DFT results

Task: estimate the DFT (r2SCAN) result for the F-43m phase of GaAs with O-for-As substitution at 6.25% of the As positions (doping level 1.4×10²¹ cm⁻³) (periodic charge-neutral doping, pristine r2SCAN lattice constants).
Answer: mean linear strain ε_lin if the fixed-cell constraint were released -0.915 % and solute lattice expansion coefficient (linear strain per solute number density) -6.67 Å3

Q: What does ωB97X-D3(BJ) give for the gas-phase reaction between RuO4 and CH3OH yielding the addition product RuO3(CH3O)(OH)?
A: The Ru partial charge in the first reactant (Hirshfeld scheme) is 1.07 e, the H–O interatomic distance for the bond undergoing reaction in the second reactant is 0.96 angstrom and the Mayer's bond order for the reacting hydrogen-oxygen bond in the second-listed reactant is 0.98.